First-principles data

orthorhombic TiVO₄ (Imm2, No. 44); SOGGA; largest spin moment on one atom: 0.913 μB
tetragonal SrLaIr₄Ge₄ (P4/mmm, No. 123), Si(Ge) (site 1 of 2), 1 out of 16; DFT (r2SCAN); lattice constant a: 4.198 Å; lattice constant c: 10.65 Å; mean distance from the doped site to its 5 nearest neighbours: 2.445 Å; change in volume per atom: -0.323 %